At the HSE06 with spin–orbit coupling level, electrons in Al2YN3 in Cmc2_1, #36 shows a Seebeck coefficient S at T = 900 K and doping concentration 1e+18 cm⁻³ of -584 uV/K, a Seebeck coefficient S at T = 900 K and doping concentration 1e+19 cm⁻³ of -387 uV/K, a Seebeck coefficient S at T = 900 K and doping concentration 1e+20 cm⁻³ of -199 uV/K and a Seebeck coefficient S at T = 900 K and doping concentration 1e+21 cm⁻³ of -69 uV/K.
According to DFT-r2SCAN, the Ti 2p core level of cubic TiCaO3 (reference: titanium, in space group 194) has an EB referred to the valence-band maximum (VBM) of 455.36 eV, a core-level shift (CLS) of 1.56 eV, an initial-state component of the XPS chemical shift of -0.34 eV and a final-state contribution to the core-level shift of 1.90 eV.
According to DFT-r2SCAN, tetragonal spinel LiZnNbO4 in P4322 has a wavenumber ν̃ of the most intense IR line of 649 cm-1, an IR intensity of the most intense mode of 1216 km/mol, a sum of IR intensities of 6364 km/mol and a highest polar LO phonon frequency of 835 cm-1.
According to DFT-r2SCAN, Cr5ZnS8 in I-4m2, #119 has a volume per atom of 18.0 Å3/atom.
According to r²SCAN+rVV10, NiNb2Se2S4 in C2/m, #12 (T = 600 K) has a frequency at 50% cumulative lattice thermal conductivity for 100 nm grains of 73 cm-1 and a frequency at 90% cumulative lattice thermal conductivity for 100 nm grains of 190 cm-1.
At the HSE06 with spin–orbit coupling level, holes in HfCoAs in Pnma shows a (PF/τ)_max (300 K) of 8.8 ×10¹⁰ W/(m K² s), a (PF/τ)_max (600 K) of 12 ×10¹⁰ W/(m K² s) and a (PF/τ)_max (900 K) of 6.4 ×10¹⁰ W/(m K² s).
According to r²SCAN+U, VZnSiO5 in P-1, #2 (T = 300 K) has a lattice thermal conductivity along the a axis within a single 100 nm grain of 3.6 W m-1 K-1, a κL ∥ b (within one 100 nm grain) of 3.3 W m-1 K-1 and a κL along c in a single 100 nm grain of 3.3 W m-1 K-1.
At the r²SCAN+rVV10 level, Sr3GeO in Pnma, #62 (T = 600 K) shows a frequency below which phonons contribute 50% of κL of 49 cm-1 and a frequency below which phonons contribute 90% of κL of 203 cm-1.